First-principles data

When interstitial O in non-crystalline In-Ga oxide of metal ratio In:Ga = 3:1 (charge -2, as an oxide ion, with O bonded to In at 2.06 Å, In at 2.06 Å, In at 2.25 Å, In at 2.34 Å) is calculated with DFT-r2SCAN (remark: a learned potential made the glass), the highest local vibrational mode frequency of the defect (harmonic, frozen host) is 638 cm-1 and the QTAIM charge of that O atom is -1.30 e.